Ga2Al3Sb5 (R3m), at 4 GPa by DSH => calculated smallest direct gap 1.590 eV
Al2B3As3Sb2 (Imm2), at 8 GPa by HISS (remark: doubtful) => calculated smallest direct gap 0.200 eV
Al5N2P3 (R3m), using the Ga5N2P3 cell parameters by GW (G0W0 from r²SCAN) => calculated smallest direct gap 1.224 eV
Hg2Mg3S5 (R3m) by HSE06 => calculated smallest direct gap 1.872 eV, hole mass (harmonic mean over directions) 0.458 m_e
GaBNP (Pmc2_1), uniaxial [100] strain of -3.6%, laterally clamped by GW (G0W0 from r²SCAN) => calculated smallest direct gap 1.578 eV
NaLi2BiI6 (R3), +1.5% biaxial strain in the (0001) plane by AM05 => calculated smallest direct gap 2.737 eV
MgAs2 (I4_122), at 1 GPa by DD-RSH-CAM => calculated smallest direct gap 1.452 eV
Sc2CuAgSn2S6 (Cm) by HSE06 => calculated smallest direct gap 2.094 eV